Simulation summary

## two-atom system of uncharged Zn and Kr in free space, lowest electronic state found, relative to the separate atoms
scalar-relativistic MP2 results
remark: not checked against measurements
interaction energy (2.4 Å apart): 1.073 eV
interaction energy (2.6 Å apart): 0.621 eV
interaction energy (2.8 Å apart): 0.348 eV
interaction energy (3 Å apart): 0.185 eV
interaction energy (3.25 Å apart): 0.073 eV
interaction energy (3.5 Å apart): 0.018 eV

## an isolated pair of neutral Al and Y atoms, lowest electronic state found, relative to the separate atoms
scalar-relativistic ωB97M-V results
remark: not checked against measurements
interaction energy (1.8 Å apart): 4.808 eV
interaction energy (2 Å apart): 2.196 eV
interaction energy (2.2 Å apart): 0.624 eV
interaction energy (2.4 Å apart): -0.475 eV